Computed values

Crystal	Space group	Case	Functional	Peak directionally averaged thermoelectric power factor for holes, predicted by a model fit to full matrix elements [μW/(cm K²)]
HgCd2S3	Cc, #9	-	a model fitted to full electron-phonon transport (PBEsol, on bands fitted to HSE06's, with spin-orbit coupling)	15
CuAu-ordered CuAlS2	-	carriers: holes	a model fitted to full electron-phonon transport (PBEsol, on bands fitted to HSE06's, with spin-orbit coupling)	19